Calculated properties

According to HSE06 on r²SCAN geometries, a Zn atom (bonded to 4 O at 1.90 to 2.22 Å) in amorphous InGaZnO4 with a low mass density of 4.75 g cm⁻³ (defect-free, quenched sample 5) (remark: such values missed their lab check; a learned potential made the glass; the sign means little, as η is near 1) has a QCC C_Q for Zn-67 of -23.4 MHz.